DFT results

Calculations on SrAuCl [Pnma, #62] with r2SCAN+rVV10 yield a bulk modulus of 41 GPa. With r2SCAN+rVV10, we obtain for Zn2P2S6 [C2/m] a formation energy of -0.53 eV/atom. Calculations on KScO₂ [R-3m, #166] with r2SCAN+rVV10 yield a formation energy of -3.09 eV/atom. Calculations on MgCrN2 [P63/mmc] with r²SCAN yield a magnetic moment of 0.00 μB/atom. Calculations on NaLiBa₂F₆ [I4/m, #87] with r²SCAN yield a density of 5.02 g/cm³, an energy above competing phases of 40 meV/atom and a cohesive energy of 4.90 eV/atom. With DD-r2SCANH with spin-orbit coupling, we obtain for B₃SeS₄ [P2₁/m, #11] an excess of the least direct gap over the band gap by DD-r2SCANH of 0.04 eV. With r²SCAN, we obtain for LaGa₂H [P3m1, #156] a volume of 17.9 Å³/atom. With r2SCAN linear response, we obtain for MoBrCl₂ [Cmcm, #63] a magnon bandwidth by linear response of 134 meV and a magnon speed by linear response of 64.3 km/s. With r2SCAN+rVV10, we obtain for manganese monochloride [P-3m1, #164] a magnetic moment of 0.00 μB/atom. With r2SCAN+D3, we obtain for zirconium diiodide [P31m, #157] a formation energy of -0.99 eV/atom. Measurements on ZrI2 (phase not stated) find a formation enthalpy of -259 kJ/mol (298 K). Calculations on MnPO3F [P63mc] (compare: mixture) with RPBE against the same mixture yield an energy in RPBE above the mixture of its competing phases of 33 meV per atom. With r2SCAN+rVV10, we obtain for CuAuI₂ [Ibam, #72] a volume of 30.4 Å³/atom. With r²SCAN, we obtain for aluminum vanadate [P2/c, #13] (spin-restricted) a density of 4.32 g/cm³ and a cohesive energy of 6.07 eV/atom. Calculations on CdNi₂O₄ [I4₁/a, #88] with r2SCAN+U yield a formation energy of -1.07 eV/atom. Calculations on Nb2NiC [P63/mmc] with r²SCAN yield a formation energy of -0.31 eV/atom. Calculations on barium cobalt orthosilicate [Cc, #9] with r2SCAN+U yield a formation energy of -2.73 eV/atom. With r²SCAN, we obtain for K₂AgF₆ [C2/m, #12] a magnetic moment of 0.00 μB/atom. Calculations on brannerite-type magnesium metavanadate [C2/m, #12] with r2SCAN+rVV10 yield a magnetic moment of 0.00 μB/atom. Calculations on PbCo(TeO₃)₂ [P2₁/c, #14] with r2SCAN+U yield a largest atomic moment of 2.59 μB, a magnetisation of 0.00 T and a lead of parallel spins over the best other order of -12 meV per magnetic atom. With a fit to the RPA's screening (on r2SCAN's bands), we obtain for CaIn₂P₂ [P6₃/mmc, #194] an inverse range of the screening of 1.22 Å⁻¹. Calculations on Rb2PdPo2 [Immm] with r²SCAN yield an electronic permittivity by r2SCAN of 8.14. Calculations on YZrCu2Al [P42/mnm] with r²SCAN yield a formation energy of -0.32 eV/atom. Calculations on NaCrO₂(SO₄) [P2₁/m, #11] with r2SCAN+U yield a largest atomic moment of 0.71 μB, a magnetisation of 0.00 T and a lead of parallel spins over the best other order of -111.2 meV per magnetic atom. Calculations on Hf₅Mn₆Fe₄ [I4₁/a, #88] with r²SCAN yield a volume of 15.2 Å³/atom.